At the DFT-HSE06 level, a neutral Zn vacancy defect in intermetallic FeZn2Al6 [P-62m] (27 atoms per supercell) shows a D(E) averaged from about 0.4 eV below to about 0.4 eV above E_F of 0.367 states/eV per atom. At the DFT-r2SCAN level, a neutral Mg-on-Na antisite in sodium magnesium aluminum sulfide (NaMg2AlS4) [I-42m] (64-atom simulation cell, with respect to the elemental phases) (remark: doubtful) shows a formation energy of 1.99 eV.